First-principles data

According to HSE06, the radium hafnium tungsten oxide Ra₂HfWO₆ (I4/mmm, no. 139) has an E_form of -2.78 eV/atom.
At the r2SCAN level, the gadolinium platinum arsenide Gd₂PtAs₂ (P6₃/mmc, no. 194) shows an average volume per atom of 22.7 Å3/atom.